First-principles data

protolytic elimination of H2 from SiHClI2 + HCl to form SiCl2I2 in the gas phase / r2SCAN-D4//ωB97X-D3(BJ) (remark: the same calculation in ωB97M-V missed its lab check on activation energies) / enthalpy barrier at 298 K with respect to the free reactants on the singlet potential energy surface: 151.6 kJ/mol